Simulation summary

Compound, Symmetry, Theory, V/N [Å^3/atom]
Hf₄In₃C₂Cl₂, P3̄m1, r2SCAN+rVV10, 18.7
Pb₅Ti₆O₁₅(SeO₃)₂, R3̄m, r2SCAN, 13.0